Compound, Theory, Result
Ag(100)/orthorhombic SrZrO3(010) junction, r²SCAN+rVV10, minimum distance across the interface d_min 2.35 Å; dipole-induced potential shift at the interface 1.04 eV
Mg2SiO4(010)/InGaZnO4(11-20), r²SCAN+rVV10 with HSE06 band edges, valence band offset ΔE_v (positive if lower in InGaZnO4) -0.886 eV; conduction band offset ΔE_c (positive if lower in InGaZnO4) 2.91 eV